First-principles data

RPBE on r2SCAN geometries gives Mg interstitial in a-Ru₅₀Zr₅₀ (initial guess: largest voids, structure relaxed, mean across sites) (remark: not checked against measurements; a learned potential made the glass) a solution energy referenced to bulk Mg of 0.43 eV. PBEsol on rescaled r2SCAN geometries predicts that Cl trapped at a vacancy of N in Ti2N (space group P42/mnm) (Cl next to 6 Ti, including the vacancy's formation, Cl taken from Cl2 gas, removed N referred to the pure element) (remark: not checked against measurements) has a heat of solution without zero-point correction of 3.99 eV and an impurity solution energy after r2SCAN zero-point correction of 4.05 eV. optB86b-vdW on r2SCAN geometries predicts that Rh on Ta's site in Ta2C (space group P-3m1) (rich limits set by the pure elements or spontaneous vacancies, ignoring other compounds) (remark: not checked against measurements) has a heat of solution of bulk rhodium at the Ta-rich limit of 1.80 eV and a heat of solution of bulk rhodium at the C-rich limit of 0.81 eV. PBEsol on r2SCAN geometries gives zinc substituting for tungsten (Zn_W) in tungsten monocarbide (space group P6̄m2) (chemical potentials bounded by the elemental phases or spontaneous vacancy formation, competing compounds not considered) (remark: not checked against measurements) a heat of solution of bulk zinc at the W-rich limit of 4.87 eV and a heat of solution of bulk zinc at the C-rich limit of 4.38 eV.